Computed values

Ag2 Hg1 S2 Se2 Si1 in Fmm2, No. 42 by r2SCAN meta-GGA => mean electron effective mass 0.13 m_e
Ca1 Ga2 Se4 in I422, No. 97 by HLE17 => mean electron effective mass 0.38 m_e
Cu1 Sc1 Te2 in I-42d, No. 122 by HSE06 hybrid DFT => mean electron effective mass 1.12 m_e
InAlGaAs2P in Cm by r2SCAN meta-GGA => mean electron effective mass 0.13 m_e
CsKPdO2 in C2/m by TPSS => mean electron effective mass 1.85 m_e
Mo2 Se5 Te3 W2 in P3m1, No. 156 by DFT-LDA => mean electron effective mass 0.75 m_e
Ge1 O8 Si1 Sn2 in Cmmm, No. 65 by TASK => mean electron effective mass 0.29 m_e
Bi1 Br3 Sr3 in Pm-3m, No. 221 by GGA-PBEsol => mean electron effective mass 0.36 m_e
HfZrPt2S8 in C2/m by vdW-DF (remark: doubtful) => mean electron effective mass 0.57 m_e
Bi1 In1 Te2 in R3m, No. 160 by r2SCAN meta-GGA => mean electron effective mass 0.23 m_e
BaSrMgP2 in Cm by r²SCAN+D4 => mean electron effective mass 0.43 m_e
Ga1 In1 Li2 O4 in I-4, No. 82 by GGA-PBEsol => mean electron effective mass 0.36 m_e
Be2Si2PBi3 in C2 by r2SCAN meta-GGA => mean electron effective mass 0.35 m_e
ordered Rb0.6Na0.4I in Immm, No. 71 by GGA-PBEsol => mean electron effective mass 0.29 m_e
B1 Ga1 P2 in R3m, No. 160 by GGA-PBEsol (remark: doubtful: the gap is so narrow that the bands may be inverted) => mean electron effective mass 0.31 m_e
Cu1 Ga1 Hg2 S1 Se3 in P1, No. 1 by HSE06 hybrid DFT => mean electron effective mass 0.06 m_e
Al4CS2O2 in Cmc21 by GGA-PBEsol => mean electron effective mass 0.34 m_e
Al5 As3 In2 Sb4 in R3m, No. 160 by HSE06 hybrid DFT => mean electron effective mass 0.09 m_e
B2 Li1 Mg2 N4 Na1 in C222, No. 21 by r2SCAN meta-GGA => mean electron effective mass 0.46 m_e
Bi1 Cl6 Mg1 Tl1 in P312, No. 149 by r2SCAN meta-GGA (remark: doubtful) => mean electron effective mass 0.93 m_e
Ba1 I6 Rb2 Sn1 in R3, No. 146 by GGA-PBEsol => mean electron effective mass 0.69 m_e
Li2SiF6 in P-31m by SCAN => mean electron effective mass 0.69 m_e
Ga1 H4 Na1 in F-43m, No. 216 by GAM => mean electron effective mass 0.56 m_e
Hg1 Se3 Te2 Zn4 in Imm2, No. 44 by MVS => mean electron effective mass 0.17 m_e
InAl4P4As in R3m by vdW-DF-C09 => mean electron effective mass 0.33 m_e
Ca2 Ge1 S4 Sn1 in P2/m, No. 10 by GGA-PBEsol => mean electron effective mass 0.27 m_e
Al1 La1 O6 W1 in P312, No. 149 by GGA-PBEsol => mean electron effective mass 1.17 m_e
Zn2Cd2SeTe3 in Amm2 by GLLB-SC => mean electron effective mass 0.09 m_e
Ca1 O2 Zn1 in P3121, No. 152 by BEEF-vdW => mean electron effective mass 0.40 m_e
Al4 In1 P2 Sb3 in Cm, No. 8 by r2SCAN meta-GGA (remark: doubtful) => mean electron effective mass 0.35 m_e
ordered SnSe1.75S0.25 in R3m, No. 160 by r2SCAN meta-GGA => mean electron effective mass 0.35 m_e
LiIn2AsTe2 in I-4m2 by BEEF-vdW => mean electron effective mass 0.07 m_e